With GFN1-xTB (tight binding), we obtain for wurtzite InAs (space group P63mc) a bulk modulus of 53 GPa. Measurements on InAs (zincblende, F-43m) find a bulk modulus of 60 GPa.
Calculations on CdVN$_{2}$ (space group R$\bar{3}$m) with MACE-MPA-0 (machine-learned potential) yield a bulk modulus of 174 GPa.